At the r²SCAN level, WNi6Sb (space group Pmm2) shows an electrons per atom (filled shells, Sb 5p) of 3.6 and a band centre from the Fermi level (filled shells, Sb 5p) of -5.52 eV.
According to r2SCAN+rVV10, Sr3La3YTe8 (space group R-3m, #166) has a width of hyperbolic range of 0.00 eV and a mean interband ε2 from 800 to 2500 nm of 1.6.